compound  symmetry  theory  mean Bader charge (Cs) [e]  mean Bader charge (Au) [e]  mean Bader charge (Cl) [e]
AuCl₂Cs  #166  r2SCAN+rVV10  0.89  0.26  -0.57